The band of the antisymmetric deformation of CH3 bonded to C (mixed with the scissor of CH2 bonded to C and N; 4 modes per cell) at the reacting site after the step O-SiMe3* + SiH2(NEt2)2 → O-SiH2(NEt2)* + SiMe3(NEt2) (earlier: SiMe3(NMe2) binds at O-H and loses NMe2 as HNMe2) on α-cristobalite SiO2(101) surface with 4.9 single silanol groups per nm² (cell area 1.6 nm²) was studied in r2SCAN+rVV10 (remark: such values missed their lab check in r2SCAN+rVV10; the product may have lower forms), where its ω_harm (intensity-weighted mean) equals 1488 cm-1 and its harmonic wavenumber with deuterium substituted for hydrogen equals 1069 cm-1. The band of the symmetric Hf-O stretch of OH bonded to two Hf (mixed with the bend of OH bonded to two Hf; Hf-O stretch of OH bonded to two Hf; 2 modes per cell) at the reacting site after the step O-H* + HfBr4 → O-HfBr3* + HBr on hydroxylated monoclinic HfO2(-111), with 2.3 terminal OH and 2.3 bridging OH per nm² (1.3 nm² cell) was studied in rev-vdW-DF2 (remark: such values missed their lab check in r2SCAN+rVV10; the product may have lower forms; less sure, as it couples to atoms that were held), where its ω_harm (intensity-weighted mean) equals 479 cm-1. Within rev-vdW-DF2, the band of the Mo-F stretch of F bonded to Mo (the higher in wavenumber of 2 such; one mode per cell) at the reacting site after the step O-H* + MoF6 → O-MoF5* + HF on α-Al2O3(0001) (hydroxylated, bridging OH: 15.3 nm⁻²) (cell area 1.4 nm²) (remark: such values missed their lab check in r2SCAN+rVV10; the product may have lower forms) is found to have a band position (harmonic approximation) of 652 cm-1. The band of the rock of CH3 bonded to Si (the highest in wavenumber of 3 such; 3 modes per cell) at the reacting site after the step N-H* + SiMe3(NMe2) → N-SiMe3* + HNMe2 on β-Si3N4(10-10) with 4.5 NH2 and 4.5 NH per nm² (1.3 nm² cell) was studied in r2SCAN+rVV10 (remark: such values missed their lab check in r2SCAN+rVV10; the product may have lower forms), where its ω_harm (intensity-weighted mean) equals 855 cm-1 and its harmonic wavenumber with deuterium substituted for hydrogen equals 733 cm-1.